DFT results

Cu2FeI4 (space group I-42m) / DFT-HSE06 / magnetic moment per atom: 0.0 μB per atom
rhombohedral LaWN3 / DFT-r2SCAN / magnetic moment per atom: 0.0 μB per atom
ZnAlON (space group Pmn2_1) / DFT-r2SCAN / magnetic moment per atom: 0.0 μB per atom
LiCo4B4 (space group P42/n) / DFT-r2SCAN / magnetic moment per atom: 0.0 μB per atom
ordered Ba1.5Sr0.5NF (space group R3m) / DFT-r2SCAN / magnetic moment per atom: 0.0 μB per atom
Sc5SiTe5 (space group C2/m) / r2SCAN+rVV10 / magnetic moment per atom: 0.0 μB per atom
Cd4TeSe3 (space group P-43m) / HSE06+D3 / magnetic moment per atom: 0.0 μB per atom
Sr2EuAs4 (space group Fdd2) / DFT-r2SCAN (remark: the magnetic order is undecided) / magnetic moment per atom: 1.0 μB per atom